Calculated properties

formula	space group	case	theory	remark	result
4H-SiC	P63mc	B on C's site next to S on C's site, in its lowest form at each charge	DD-r²SCAN	not checked against measurements	minimum eigenvalue of the elastic dipole tensor P(q = +1), electron chemical potential at the VBM (positive for a defect that expands the host) 17.1 eV; P2 (principal elastic dipole components ordered P1 ≤ P2 ≤ P3, positive = expansive), q = +1, EF = E_VBM 22.9 eV; maximum eigenvalue of the elastic dipole tensor Pij for q = +1 and EF = E_VBM (positive = expansive) 22.9 eV
monoclinic HfO2	P21/c	Ta on Hf's site next to interstitial H, in its lowest form at each charge	r²SCAN	not checked against measurements	algebraically smallest eigenvalue of Pij, the elastic dipole tensor, in the 0 charge state (positive if the crystal expands) -4.7 eV; median of the three elastic dipole tensor eigenvalues for the defect with charge 0 (positive when the crystal tends to expand) -1.1 eV; P1 in the 0 charge state (elastic dipole principal values ordered P1 ≥ P2 ≥ P3, positive for dilatation of the crystal) 0.3 eV